Calculated properties

When near-interfacial V_O in an amorphous HfO$_2$/InGaZn$_4$O$_7$ bilayer, both layers amorphous (d$_{int}$ = 0.9 Å (in a-InGaZn$_4$O$_7$, from interface #2)) is calculated with DFT (r2SCAN) (remark: one site in one model; the glass itself may hold the carrier; a nearby site is lower; a lower state of another sort isn't counted; a lower structure may be missing; the same calculation in HSE06 missed its lab check), the +2/+1 trap level above the valence band edge of amorphous InGaZn$_4$O$_7$ is 0.57 eV.

We ran HISS on near-interfacial V_O in an amorphous Al$_2$O$_3$/InGaZn$_4$O$_7$ bilayer, both layers amorphous (3-coordinated site (all Al) in amorphous Al$_2$O$_3$, 3.0 Å away from interface 1) (remark: one site in one model; a metastable level in HSE06; includes a wider rearrangement of the stack; not converged with the cell's size; the same calculation in HSE06 missed its lab check) and found that its +1/0 trap level above the valence band edge of amorphous InGaZn$_4$O$_7$ is 3.16 eV.